When Lu<sub>2</sub>NiGeO<sub>6</sub> in R-3 is calculated with r²SCAN+U, the shortest Ge–O distance is 1.88 angstrom, the shortest Ni–O distance is 2.06 angstrom and the shortest Lu–O distance is 2.17 angstrom.